TaTiMoPd [P4mm]; GGA-PBEsol; near-Fermi-level density of states (DOS, window half-width ≈ 0.2 eV): 0.778 states/eV per atom; average Fermi velocity: 3.504 10⁵ m/s
orthorhombic B2 Ir3 [Imma, No. 74]; SG4; near-Fermi-level density of states (DOS, window half-width ≈ 0.2 eV): 0.355 states/eV per atom
Ba2LuWO6 [P4/mmm]; GGA-PBEsol; near-Fermi-level density of states (DOS, window half-width ≈ 0.2 eV): 0.278 states/eV per atom; shear modulus (VRH average): 86.52 GPa; Young's modulus E in the Hill approximation: 218.0 GPa; C11: 309.3 GPa; C12: 71.20 GPa; C13: 73.80 GPa
CoNi3GeSi3 [R3]; HSE; near-Fermi-level density of states (DOS, window half-width ≈ 0.2 eV): 0.186 states/eV per atom
Y2C electride, (10-10) plane strained biaxially by -0.75%; SCAN; near-Fermi-level density of states (DOS, window half-width ≈ 0.2 eV): 0.769 states/eV per atom; average Fermi velocity: 2.241 10⁵ m/s
trigonal Mo2 N4 Ti1 V1 [P3m1, No. 156]; r²SCAN; near-Fermi-level density of states (DOS, window half-width ≈ 0.2 eV): 0.459 states/eV per atom
tetragonal Mn1 Ru1 V4 [P4/mmm, No. 123]; BLYP; near-Fermi-level density of states (DOS, window half-width ≈ 0.2 eV): 0.673 states/eV per atom
orthorhombic In1 Se3 [Cmcm, No. 63]; r²SCAN+D3(BJ); near-Fermi-level density of states (DOS, window half-width ≈ 0.2 eV): 0.335 states/eV per atom
monoclinic Au2 Ga2 La3 [C2/m, No. 12]; r²SCAN; near-Fermi-level density of states (DOS, window half-width ≈ 0.2 eV): 0.698 states/eV per atom
tetragonal Cu3 Ti2 [I4/mmm, No. 139], shear strain of +1.5% between the [001] and [100] directions; HSE; near-Fermi-level density of states (DOS, window half-width ≈ 0.2 eV): 0.407 states/eV per atom; spin polarization around the Fermi energy: -13.68 %; maximum site-projected spin moment: 0.614 Bohr magnetons
orthorhombic Co4 Ni3 Pt1 [Pmm2, No. 25], (010) plane strained biaxially by +2%; r²SCAN; near-Fermi-level density of states (DOS, window half-width ≈ 0.2 eV): 1.009 states/eV per atom; spin polarization around the Fermi energy: -72.60 %; maximum site-projected spin moment: 1.990 Bohr magnetons
tetragonal Cu1 Ni1 Rh8 [P4/mmm, No. 123]; r²SCAN; near-Fermi-level density of states (DOS, window half-width ≈ 0.2 eV): 1.321 states/eV per atom